First-principles data

wurtzite BeO [P63mc, #186]; PET-OMAD-S (machine-learned potential); elastic modulus C44: 121.8 GPa; ν_VRH: 0.222; longitudinal wave speed cL in a polycrystal: 11.52 km/s; transverse wave speed cT in a polycrystalline solid: 6.889 km/s; Debye characteristic temperature from elastic data: 1193 K; vs experiment: C44 = 148 GPa (bromellite), Poisson's ratio = 0.26 (ceramic), longitudinal speed of sound = 11.44 km/s (ceramic, 99.9% pure, 0.6% porosity), transverse speed of sound = 7.411 km/s (wurtzite, 298 K, Hill average of single-crystal elastic constants, ultrasonic pulse), Debye temperature = 1173 K (approximate)
Sr3PtO4 [I4/mmm, #139]; MACE-MPA-0 (machine-learned potential); elastic modulus C44: 3.29 GPa; ν_VRH: 0.366
CaAgPO4 [I-4, #82]; MACE-MPA-0 (machine-learned potential); elastic modulus C44: 10.41 GPa; ν_VRH: 0.403; longitudinal wave speed cL in a polycrystal: 4.567 km/s; transverse wave speed cT in a polycrystalline solid: 1.842 km/s; Debye characteristic temperature from elastic data: 240.0 K
Cu2SnSb [R3m, #160]; MACE-MPA-0 (machine-learned potential); elastic modulus C44: 15.55 GPa; ν_VRH: 0.403; longitudinal wave speed cL in a polycrystal: 3.283 km/s; transverse wave speed cT in a polycrystalline solid: 1.326 km/s; Debye characteristic temperature from elastic data: 162.9 K
Li2AlBSe4 [I-4, #82]; PET-MAD-S 1.6 (machine-learned potential); elastic modulus C44: 35.97 GPa; ν_VRH: 0.270; longitudinal wave speed cL in a polycrystal: 4.614 km/s; transverse wave speed cT in a polycrystalline solid: 2.588 km/s; Debye characteristic temperature from elastic data: 312.7 K
Hf2Sn [I4/mcm]; MACE-MPA-0 (machine-learned potential); elastic modulus C44: 59.75 GPa; ν_VRH: 0.315; longitudinal wave speed cL in a polycrystal: 3.891 km/s; transverse wave speed cT in a polycrystalline solid: 2.022 km/s; Debye characteristic temperature from elastic data: 240.7 K
Mg2HgZnSe4 [P-4m2]; PET-MAD-S 1.6 (machine-learned potential); elastic modulus C44: 26.39 GPa; ν_VRH: 0.334; longitudinal wave speed cL in a polycrystal: 3.864 km/s; transverse wave speed cT in a polycrystalline solid: 1.930 km/s; Debye characteristic temperature from elastic data: 217.0 K
Sc2Ti3N4 [P-3m1, #164]; PET-OMAD-S (machine-learned potential) (remark: doubtful: the cell is unstable against strain in DFT); elastic modulus C44: 95.61 GPa; ν_VRH: 0.249; longitudinal wave speed cL in a polycrystal: 8.523 km/s; transverse wave speed cT in a polycrystalline solid: 4.924 km/s; Debye characteristic temperature from elastic data: 732.2 K
AgCuZnSiS4 [I-4, #82]; PET-OMAD-S (machine-learned potential); elastic modulus C44: 38.06 GPa; ν_VRH: 0.344; longitudinal wave speed cL in a polycrystal: 5.204 km/s; transverse wave speed cT in a polycrystalline solid: 2.537 km/s; Debye characteristic temperature from elastic data: 319.0 K
Al7As4Sb3 [R3m, #160]; SevenNet-0 (machine-learned potential); elastic modulus C44: 19.47 GPa; ν_VRH: 0.324; calculated Vickers hardness (empirical relation): 3.363 GPa; longitudinal wave speed cL in a polycrystal: 4.701 km/s; transverse wave speed cT in a polycrystalline solid: 2.400 km/s; Debye characteristic temperature from elastic data: 269.6 K
Mo3Ta2NbC6 [P-3m1, #164]; PET-OMAD-S (machine-learned potential); elastic modulus C44: 193.1 GPa; ν_VRH: 0.296; longitudinal wave speed cL in a polycrystal: 6.951 km/s; transverse wave speed cT in a polycrystalline solid: 3.742 km/s; Debye characteristic temperature from elastic data: 566.8 K
AuZnGe [F-43m, #216]; PBEsol; elastic modulus C44: 21.88 GPa; intraband plasma frequency ωp (isotropic average): 6.942 eV; (ρλ)_avg over directions: 11.57 10⁻¹⁶ Ω m²; ν_VRH: 0.430; longitudinal wave speed cL in a polycrystal: 3.441 km/s; transverse wave speed cT in a polycrystalline solid: 1.204 km/s
YScAs2O8 [I-4m2, #119]; MACE-MPA-0 (machine-learned potential); elastic modulus C44: 62.93 GPa; ν_VRH: 0.307; longitudinal wave speed cL in a polycrystal: 6.920 km/s; transverse wave speed cT in a polycrystalline solid: 3.654 km/s; Debye characteristic temperature from elastic data: 518.1 K
Ta2V3N5 [P-6m2]; PET-OMat-S (machine-learned potential); elastic modulus C44: 197.5 GPa; ν_VRH: 0.218; longitudinal wave speed cL in a polycrystal: 7.958 km/s; transverse wave speed cT in a polycrystalline solid: 4.778 km/s; Debye characteristic temperature from elastic data: 740.2 K
MoAl5 [P-62m, #189]; MACE-MPA-0 (machine-learned potential); elastic modulus C44: 37.42 GPa; ν_VRH: 0.313; longitudinal wave speed cL in a polycrystal: 6.944 km/s; transverse wave speed cT in a polycrystalline solid: 3.623 km/s; Debye characteristic temperature from elastic data: 485.8 K
Ge2BiSbS5 [R3m, #160]; rVV10; elastic modulus C44: 11.75 GPa; ν_VRH: 0.320